Crystal, Space group, Case, Functional, Average bond length from Ir to its 3 closest atoms [Å]
Ce2IrPtSi2, "Imm2, No. 44", superlattice with 1/1 periodicity, DFT (r2SCAN), 2.397